Computed values

| formula | space group | system | functional | computed band gap E_g [eV] |
|---|---|---|---|---|
| GeSi2C3 | P3m1 | - | HSE06@PBE | 2.18 |
| lead(II) oxide | - | nanosheet, uniaxial strain of +2.4% in the sheet plane, transverse to the shortest primitive vector, no Poisson relaxation | HSE03 | 3.55 |
| VHfSe2S2 | P3m1 | - | LDA | 0.00 |
| Cr3PtN | Pm-3m | spins ferromagnetic | WC | 0.00 |